Q: What does r2SCAN + Landauer transport give for the Si-decorated (0001) Σ7 twist GB in HCP Ru (substitutional solute on the Ru site, 2.26 atoms nm⁻²) (remark: this method missed its lab check on pure metals' clean boundaries; the solute changed the boundary's structure; may not be converged)?
A: The specific resistance added to the clean boundary's is 0.030 fΩ m², the specific resistance is 0.657 fΩ m², the mean electron reflection probability is 52.5 % and the Landauer conductance per area is 0.8002 ×10¹⁵ S/m².

Task: estimate the LAK + Landauer transport result for titanium at the Σ11 [1-10](113) symmetrical tilt grain boundary in body-centered cubic molybdenum (substitutional solute on the Mo site, 1.01 atoms nm⁻²) (remark: the same calculation in r2SCAN missed its lab check on pure metals' clean boundaries; may not be converged).
Answer: specific resistance added to the clean boundary's -0.002 fΩ m², specific resistance 0.908 fΩ m², mean electron reflection probability 51.6 % and Landauer conductance per area 0.5686 ×10¹⁵ S/m²

Task: estimate the LAK + Landauer transport result for boron impurity at the Σ5 (310)[001] symmetric tilt boundary in fcc copper (interstitial occupancy, solute areal density of 2.47×10¹⁴ cm⁻²) (remark: the same calculation in r2SCAN missed its lab check on pure metals' clean boundaries; may not be converged).
Answer: specific resistance added to the clean boundary's 0.082 fΩ m², specific resistance 0.239 fΩ m², mean electron reflection probability 21.4 % and Landauer conductance per area 0.8967 ×10¹⁵ S/m²

Q: What does LAK + Landauer transport give for scandium impurity at the Σ5 (210)[001] symmetric tilt boundary in fcc rhodium (substitutional solute on the Rh site, 6.19 atoms nm⁻²) (remark: the same calculation in r2SCAN missed its lab check on pure metals' clean boundaries; may not be converged)?
A: The specific resistance added to the clean boundary's is 0.382 fΩ m², the specific resistance is 0.684 fΩ m², the mean electron reflection probability is 61.9 % and the Landauer conductance per area is 0.9054 ×10¹⁵ S/m².

Task: estimate the LAK + Landauer transport result for S substituting for Ru at the Σ5 (210)[001] symmetric tilt grain boundary in CsCl-type RuAl (0.84 solute atoms per nm²) (remark: the same calculation in r2SCAN missed its lab check on pure metals' clean boundaries; may not be converged).
Answer: specific resistance added to the clean boundary's 0.2 fΩ m², specific resistance 2.15 fΩ m², mean electron reflection probability 74.1 % and Landauer conductance per area 0.3444 ×10¹⁵ S/m²

Q: What does r2SCAN + Landauer transport give for substitutional Cu on the Al site of the Σ9(221)[1-10] symmetric tilt grain boundary in CsCl-type NiAl (segregant areal density 1.35 nm^-2) (remark: this method missed its lab check on pure metals' clean boundaries; a lower structure may exist; may not be converged)?
A: The specific resistance added to the clean boundary's is -0.010 fΩ m², the specific resistance is 1.11 fΩ m², the mean electron reflection probability is 54.0 % and the Landauer conductance per area is 0.4871 ×10¹⁵ S/m².